formula  space group  case  method  remark  log10 of the equilibrium concentration of dissolved O in atoms per host atom at 100 °C  log10 of the equilibrium concentration of dissolved O in atoms per host atom at 400 °C  log10 of the equilibrium concentration of dissolved O in atoms per host atom at 800 °C
hexagonal rhenium (Re)  #194  oxygen at an interstitial site, O₂ partial pressure of 1 bar, provided no compound precipitates  RPBE on rescaled r²SCAN geometries  the same calculation in r2SCAN missed its lab check on heats of solution  -13.3  -9.5  -7.7